Relaxed structures from a DFT study of these cases, among others:
- a bilayer of HfSSe (S-Hf-Se from the bottom) on GaSe in AbbA BaC stacking; sites lettered from the bottom, anions in capitals, strained to a common lattice
- a bilayer of HfSSe (S-Hf-Se from the bottom) on GaSe in AbbA CbA stacking; sites lettered from the bottom, anions in capitals, strained to a common lattice
- a bilayer of HfSSe (S-Hf-Se from the bottom) on GaSe midway between AbbA BaC and AbbA CbA stacking; sites lettered from the bottom, anions in capitals, strained to a common lattice
- a bilayer of HfSSe (S-Hf-Se from the bottom) on GaSe in AbbA AcB stacking; sites lettered from the bottom, anions in capitals, strained to a common lattice
- a bilayer of HfSSe (S-Hf-Se from the bottom) on GaSe sliding from AbbA BaC to AbbA CbA stacking; sites lettered from the bottom, anions in capitals, strained to a common lattice
- a bilayer of HfSSe (S-Hf-Se from the bottom) on GaSe with its upper layer shifted 1/6 of the cell's long diagonal from AbbA AcB stacking; sites lettered from the bottom, anions in capitals, strained to a common lattice
- a bilayer of HfSSe (S-Hf-Se from the bottom) on GaSe with its upper layer shifted 5/12 of the cell's long diagonal from AbbA AcB stacking; sites lettered from the bottom, anions in capitals, strained to a common lattice
- a bilayer of HfSSe (S-Hf-Se from the bottom) on GaSe with its upper layer shifted 7/12 of the cell's long diagonal from AbbA AcB stacking; sites lettered from the bottom, anions in capitals, strained to a common lattice

They can include metastable forms, forms that only their symmetry keeps from distorting, and reference structures, such as a clean host or a free molecule. Many lattices were held, and may come from another functional.

A free-standing sheet (2 Ga, 1 Hf, 1 S and 3 Se atoms), relaxed in r2SCAN+rVV10:
7
Lattice="3.2212 -1.8598 0 3.2212 1.8598 0 0 0 25" pbc="T T F"
Se 0 0 6.749
Ga 2.147 0 7.926
Ga 2.147 0 10.357
Se 0 0 11.535
S 0 0 15.303
Hf 4.295 0 16.674
Se 2.147 0 18.268

A free-standing sheet (2 Ga, 1 Hf, 1 S and 3 Se atoms), relaxed in r2SCAN+rVV10 with the layers' lateral shift held:
7
Lattice="3.2212 -1.8598 0 3.2212 1.8598 0 0 0 25" pbc="T T F"
Se 0.01 0 6.866
Ga 2.158 0 8.043
Ga 2.139 0 10.474
Se 6.43 0 11.652
S 1.077 0 15.173
Hf 5.366 0 16.544
Se 3.221 0 18.138

A free-standing sheet (2 Ga, 1 Hf, 1 S and 3 Se atoms), relaxed in r2SCAN+rVV10:
7
Lattice="3.2212 -1.8598 0 3.2212 1.8598 0 0 0 25" pbc="T T F"
Se 0 0 7.03
Ga 2.147 0 8.207
Ga 2.147 0 10.638
Se 0 0 11.814
S 2.147 0 15.045
Hf 0 0 16.416
Se 4.295 0 18.01

A free-standing sheet (2 Ga, 1 Hf, 1 S and 3 Se atoms), relaxed in r2SCAN+rVV10 with the layers' lateral shift held:
7
Lattice="3.2212 -1.8598 0 3.2212 1.8598 0 0 0 25" pbc="T T F"
Se 6.439 0 7.002
Ga 2.144 0 8.179
Ga 2.151 0 10.61
Se 0.004 0 11.787
S 2.683 0 15.059
Hf 0.539 0 16.43
Se 4.831 0 18.023

A free-standing sheet (2 Ga, 1 Hf, 1 S and 3 Se atoms), relaxed in r2SCAN+rVV10 with the layers' lateral shift held:
7
Lattice="3.2212 -1.8598 0 3.2212 1.8598 0 0 0 25" pbc="T T F"
Se 0 0 6.988
Ga 2.147 0 8.165
Ga 2.148 0 10.597
Se 6.441 0 11.774
S 3.221 0 15.069
Hf 1.075 0 16.44
Se 5.368 0 18.033

A free-standing sheet (2 Ga, 1 Hf, 1 S and 3 Se atoms), relaxed in r2SCAN+rVV10 with the layers' lateral shift held:
7
Lattice="3.2212 -1.8598 0 3.2212 1.8598 0 0 0 25" pbc="T T F"
Se 0.004 0 7.022
Ga 2.152 0 8.199
Ga 2.145 0 10.63
Se 6.436 0 11.807
S 3.759 0 15.031
Hf 1.61 0 16.403
Se 5.904 0 17.996

A free-standing sheet (2 Ga, 1 Hf, 1 S and 3 Se atoms), relaxed in r2SCAN+rVV10:
7
Lattice="3.2212 -1.8598 0 3.2212 1.8598 0 0 0 25" pbc="T T F"
Se 0 0 7.062
Ga 2.147 0 8.239
Ga 2.147 0 10.67
Se 0 0 11.847
S 4.295 0 15.001
Hf 2.147 0 16.373
Se 0 0 17.967

A free-standing sheet (2 Ga, 1 Hf, 1 S and 3 Se atoms), relaxed in r2SCAN+rVV10 with the layers' lateral shift held:
7
Lattice="3.2212 -1.8598 0 3.2212 1.8598 0 0 0 25" pbc="T T F"
Se 6.432 0 6.872
Ga 2.138 0 8.049
Ga 2.155 0 10.48
Se 0.013 0 11.658
S 5.365 0 15.165
Hf 3.223 0 16.536
Se 1.075 0 18.13

A free-standing sheet (2 Ga, 1 Hf, 1 S and 3 Se atoms), relaxed in rev-vdW-DF2:
7
Lattice="3.2282 -1.8638 0 3.2282 1.8638 0 0 0 26" pbc="T T F"
Se 0 0 7.245
Ga 2.152 0 8.452
Ga 2.152 0 10.9
Se 0 0 12.11
S 0 0 15.772
Hf 4.304 0 17.146
Se 2.152 0 18.756

A free-standing sheet (2 Ga, 1 Hf, 1 S and 3 Se atoms), relaxed in rev-vdW-DF2 with the layers' lateral shift held:
7
Lattice="3.2282 -1.8638 0 3.2282 1.8638 0 0 0 26" pbc="T T F"
Se 0.011 0 7.349
Ga 2.163 0 8.556
Ga 2.143 0 11.005
Se 6.444 0 12.214
S 1.079 0 15.66
Hf 5.377 0 17.034
Se 3.228 0 18.645

A free-standing sheet (2 Ga, 1 Hf, 1 S and 3 Se atoms), relaxed in rev-vdW-DF2:
7
Lattice="3.2282 -1.8638 0 3.2282 1.8638 0 0 0 26" pbc="T T F"
Se 0 0 7.509
Ga 2.152 0 8.716
Ga 2.152 0 11.165
Se 0 0 12.373
S 2.152 0 15.536
Hf 0 0 16.911
Se 4.304 0 18.522

A free-standing sheet (2 Ga, 1 Hf, 1 S and 3 Se atoms), relaxed in rev-vdW-DF2 with the layers' lateral shift held:
7
Lattice="3.2282 -1.8638 0 3.2282 1.8638 0 0 0 26" pbc="T T F"
Se 6.453 0 7.477
Ga 2.148 0 8.684
Ga 2.156 0 11.133
Se 0.004 0 12.341
S 2.689 0 15.555
Hf 0.54 0 16.93
Se 4.842 0 18.541

A free-standing sheet (2 Ga, 1 Hf, 1 S and 3 Se atoms), relaxed in rev-vdW-DF2 with the layers' lateral shift held:
7
Lattice="3.2282 -1.8638 0 3.2282 1.8638 0 0 0 26" pbc="T T F"
Se 0.001 0 7.467
Ga 2.153 0 8.675
Ga 2.153 0 11.123
Se 6.455 0 12.333
S 3.228 0 15.559
Hf 1.078 0 16.935
Se 5.379 0 18.545

A free-standing sheet (2 Ga, 1 Hf, 1 S and 3 Se atoms), relaxed in rev-vdW-DF2 with the layers' lateral shift held:
7
Lattice="3.2282 -1.8638 0 3.2282 1.8638 0 0 0 26" pbc="T T F"
Se 0.006 0 7.51
Ga 2.158 0 8.718
Ga 2.148 0 11.166
Se 6.448 0 12.374
S 3.768 0 15.51
Hf 1.614 0 16.886
Se 5.917 0 18.497

A free-standing sheet (2 Ga, 1 Hf, 1 S and 3 Se atoms), relaxed in rev-vdW-DF2:
7
Lattice="3.2282 -1.8638 0 3.2282 1.8638 0 0 0 26" pbc="T T F"
Se 0 0 7.545
Ga 2.152 0 8.752
Ga 2.152 0 11.2
Se 0 0 12.408
S 4.304 0 15.487
Hf 2.152 0 16.864
Se 0 0 18.475

A free-standing sheet (2 Ga, 1 Hf, 1 S and 3 Se atoms), relaxed in rev-vdW-DF2 with the layers' lateral shift held:
7
Lattice="3.2282 -1.8638 0 3.2282 1.8638 0 0 0 26" pbc="T T F"
Se 6.445 0 7.361
Ga 2.141 0 8.568
Ga 2.161 0 11.017
Se 0.014 0 12.226
S 5.377 0 15.644
Hf 3.23 0 17.018
Se 1.077 0 18.629

A free-standing sheet (2 Ga, 1 Hf, 1 S and 3 Se atoms), relaxed in optB86b-vdW:
7
Lattice="3.222 -1.8602 0 3.222 1.8602 0 0 0 26" pbc="T T F"
Se 0 0 7.244
Ga 2.148 0 8.453
Ga 2.148 0 10.897
Se 0 0 12.108
S 0 0 15.766
Hf 4.296 0 17.144
Se 2.148 0 18.757

A free-standing sheet (2 Ga, 1 Hf, 1 S and 3 Se atoms), relaxed in optB86b-vdW with the layers' lateral shift held:
7
Lattice="3.222 -1.8602 0 3.222 1.8602 0 0 0 26" pbc="T T F"
Se 0.012 0 7.349
Ga 2.159 0 8.558
Ga 2.139 0 11.002
Se 6.431 0 12.213
S 1.077 0 15.653
Hf 5.367 0 17.031
Se 3.222 0 18.644

A free-standing sheet (2 Ga, 1 Hf, 1 S and 3 Se atoms), relaxed in optB86b-vdW:
7
Lattice="3.222 -1.8602 0 3.222 1.8602 0 0 0 26" pbc="T T F"
Se 0 0 7.507
Ga 2.148 0 8.716
Ga 2.148 0 11.161
Se 0 0 12.371
S 2.148 0 15.531
Hf 0 0 16.91
Se 4.296 0 18.522

A free-standing sheet (2 Ga, 1 Hf, 1 S and 3 Se atoms), relaxed in optB86b-vdW with the layers' lateral shift held:
7
Lattice="3.222 -1.8602 0 3.222 1.8602 0 0 0 26" pbc="T T F"
Se 6.44 0 7.476
Ga 2.144 0 8.685
Ga 2.152 0 11.129
Se 0.004 0 12.339
S 2.684 0 15.549
Hf 0.539 0 16.928
Se 4.832 0 18.541

A free-standing sheet (2 Ga, 1 Hf, 1 S and 3 Se atoms), relaxed in optB86b-vdW with the layers' lateral shift held:
7
Lattice="3.222 -1.8602 0 3.222 1.8602 0 0 0 26" pbc="T T F"
Se 0.001 0 7.466
Ga 2.148 0 8.675
Ga 2.149 0 11.119
Se 6.442 0 12.33
S 3.222 0 15.554
Hf 1.075 0 16.933
Se 5.369 0 18.546

A free-standing sheet (2 Ga, 1 Hf, 1 S and 3 Se atoms), relaxed in optB86b-vdW with the layers' lateral shift held:
7
Lattice="3.222 -1.8602 0 3.222 1.8602 0 0 0 26" pbc="T T F"
Se 0.006 0 7.507
Ga 2.154 0 8.716
Ga 2.144 0 11.16
Se 6.436 0 12.37
S 3.761 0 15.507
Hf 1.611 0 16.887
Se 5.905 0 18.5

A free-standing sheet (2 Ga, 1 Hf, 1 S and 3 Se atoms), relaxed in optB86b-vdW:
7
Lattice="3.222 -1.8602 0 3.222 1.8602 0 0 0 26" pbc="T T F"
Se 0 0 7.542
Ga 2.148 0 8.751
Ga 2.148 0 11.195
Se 0 0 12.404
S 4.296 0 15.484
Hf 2.148 0 16.865
Se 0 0 18.477

A free-standing sheet (2 Ga, 1 Hf, 1 S and 3 Se atoms), relaxed in optB86b-vdW with the layers' lateral shift held:
7
Lattice="3.222 -1.8602 0 3.222 1.8602 0 0 0 26" pbc="T T F"
Se 6.432 0 7.358
Ga 2.136 0 8.567
Ga 2.158 0 11.011
Se 0.015 0 12.222
S 5.367 0 15.64
Hf 3.224 0 17.019
Se 1.075 0 18.631

A free-standing sheet (2 Ga, 1 Hf, 1 S and 3 Se atoms), relaxed in LDA:
7
Lattice="3.1725 -1.8317 0 3.1725 1.8317 0 0 0 25" pbc="T T F"
Se 0 0 6.834
Ga 2.115 0 8.021
Ga 2.115 0 10.423
Se 0 0 11.613
S 0 0 15.19
Hf 4.23 0 16.558
Se 2.115 0 18.155

A free-standing sheet (2 Ga, 1 Hf, 1 S and 3 Se atoms), relaxed in LDA with the layers' lateral shift held:
7
Lattice="3.1725 -1.8317 0 3.1725 1.8317 0 0 0 25" pbc="T T F"
Se 0.008 0 6.942
Ga 2.123 0 8.13
Ga 2.108 0 10.532
Se 6.336 0 11.722
S 1.06 0 15.072
Hf 5.284 0 16.44
Se 3.173 0 18.037

A free-standing sheet (2 Ga, 1 Hf, 1 S and 3 Se atoms), relaxed in LDA:
7
Lattice="3.1725 -1.8317 0 3.1725 1.8317 0 0 0 25" pbc="T T F"
Se 0 0 7.107
Ga 2.115 0 8.295
Ga 2.115 0 10.698
Se 0 0 11.887
S 2.115 0 14.937
Hf 0 0 16.306
Se 4.23 0 17.903

A free-standing sheet (2 Ga, 1 Hf, 1 S and 3 Se atoms), relaxed in LDA with the layers' lateral shift held:
7
Lattice="3.1725 -1.8317 0 3.1725 1.8317 0 0 0 25" pbc="T T F"
Se 6.342 0 7.081
Ga 2.111 0 8.268
Ga 2.119 0 10.671
Se 0.004 0 11.86
S 2.642 0 14.95
Hf 0.531 0 16.319
Se 4.757 0 17.916

A free-standing sheet (2 Ga, 1 Hf, 1 S and 3 Se atoms), relaxed in LDA with the layers' lateral shift held:
7
Lattice="3.1725 -1.8317 0 3.1725 1.8317 0 0 0 25" pbc="T T F"
Se 0.001 0 7.073
Ga 2.115 0 8.26
Ga 2.115 0 10.663
Se 6.344 0 11.853
S 3.172 0 14.952
Hf 1.06 0 16.321
Se 5.286 0 17.919

A free-standing sheet (2 Ga, 1 Hf, 1 S and 3 Se atoms), relaxed in LDA with the layers' lateral shift held:
7
Lattice="3.1725 -1.8317 0 3.1725 1.8317 0 0 0 25" pbc="T T F"
Se 0.006 0 7.114
Ga 2.12 0 8.302
Ga 2.111 0 10.705
Se 6.338 0 11.894
S 3.702 0 14.903
Hf 1.587 0 16.274
Se 5.815 0 17.872

A free-standing sheet (2 Ga, 1 Hf, 1 S and 3 Se atoms), relaxed in LDA:
7
Lattice="3.1725 -1.8317 0 3.1725 1.8317 0 0 0 25" pbc="T T F"
Se 0 0 7.158
Ga 2.115 0 8.346
Ga 2.115 0 10.748
Se 0 0 11.936
S 4.23 0 14.868
Hf 2.115 0 16.24
Se 0 0 17.837

A free-standing sheet (2 Ga, 1 Hf, 1 S and 3 Se atoms), relaxed in LDA with the layers' lateral shift held:
7
Lattice="3.1725 -1.8317 0 3.1725 1.8317 0 0 0 25" pbc="T T F"
Se 6.336 0 6.952
Ga 2.106 0 8.14
Ga 2.122 0 10.542
Se 0.01 0 11.732
S 5.285 0 15.058
Hf 3.174 0 16.426
Se 1.058 0 18.024

A free-standing sheet (2 Ga, 1 Hf, 1 S and 3 Se atoms), relaxed in r2SCAN+rVV10 with the layers' lateral shift held:
7
Lattice="3.2212 -1.8598 0 3.2212 1.8598 0 0 0 25" pbc="T T F"
Se 3.221 1.848 6.939
Ga 2.147 -0.011 8.116
Ga 2.149 0.009 10.547
Se 3.221 -1.846 11.725
S 3.221 0.462 15.109
Hf 1.075 0.467 16.48
Se 5.368 0.467 18.073
